Within harmonic transition-state theory on RPBE//rev-vdW-DF2, the reaction RhCp(CO)2* → Rh(CO)2* + (Cp)* on Rh(100) (remark: an adsorbate's ring lies on the surface, and has nearly left its metal) is found to have a log10(k1/s⁻¹), forward step, T = 200 °C of 12.6, a log10(k1/s⁻¹), forward step, T = 300 °C of 12.7 and a log10(k1/s⁻¹), forward step, T = 400 °C of 12.8.
CH2CHCH2 loss from Ir(CH2CHCH2)3* to give Ir(CH2CHCH2)2* and CH2CHCH2* on Ir(211) with a pre-existing adlayer of 2.2 CH2CHCH2 per nm² (1.82 nm² cell) was studied in harmonic transition-state theory on RPBE//rev-vdW-DF2 (remark: may be too fast, as any rise to the separated fragments isn't counted; the reactant is unbound in this method, so this means little), where its log10(k1/s⁻¹), forward step, T = 200 °C equals 13.0, its log10(k1/s⁻¹), forward step, T = 300 °C equals 13.1 and its log10(k1/s⁻¹), forward step, T = 400 °C equals 13.1.